Q: What does PBEsol ΔSCF on r2SCAN+rVV10 geometries give for an O atom (bonded to C; one of 3 alike) of intact adsorbed W(CO)6 on bare β-Si3N4(0001) (coverage 0.67 per nm²) (remark: its lab check passed, but had no case like this; the surface is metastable, as it has a lower form)?
A: The E$_{B}$(O 1s) (adsorbate-free surface E$_{vac}$ = 0, calibrated to one experimental line) is 536.85 eV.

Task: estimate the r2SCAN result for the Pt interstitial in periclase (MgO) (most stable configuration on the diffusion path) (remark: not checked against measurements).
Answer: lowest eigenvalue of the elastic dipole tensor in charge state +2, with the Fermi level at the VBM (positive for lattice expansion) 15.8 eV, second-largest principal value of the elastic dipole tensor P$_{ij}$ at q = +2 with the Fermi level at the valence band edge (positive sign for expansion) 44.1 eV and largest principal elastic dipole component, q = +2, Fermi level referenced to and set at the VBM (positive sign for lattice dilation) 49.8 eV

Task: estimate the LAK with a full core hole on r2SCAN geometries result for an O atom (neighbours Ga at 1.83 Å (which has 4 O), Ga at 1.84 Å (4 O), Zn at 2.13 Å (4 O); 3.5 Å from the defect) at an O vacancy (charge +2; the missing O was bonded to 1 Ga and 2 Zn; nearest metals Ga at 1.9 Å, Zn at 2.6 Å, Zn at 3.0 Å, Ga at 3.0 Å and Zn at 3.6 Å) in a-GaZnO (Ga:Zn = 1:2) (remark: such values missed their lab check; a learned potential made the glass).
Answer: E$_{onset}$(with defect) − E$_{onset}$(without defect) for the same atom's O K-edge absorption -0.58 eV and O K-edge absorption centroid shift relative to the same atom without the defect -0.10 eV

Q: What does rev-vdW-DF2 give for an ordered monolayer of the carboxylic acid C12H25NO2 (R-COOH → RCOO* + H*, R = 11-aminoundecyl, H* on a surface anion) on bare (-111)-oriented monoclinic HfO$_{2}$ surface (molecular coverage 4.58 nm⁻², 2 per periodic cell) (remark: this kind of calculation missed its lab check)?
A: The coating thickness t (highest atom of the surface before coating to highest atom of the monolayer, H ignored) is 13.1 angstrom.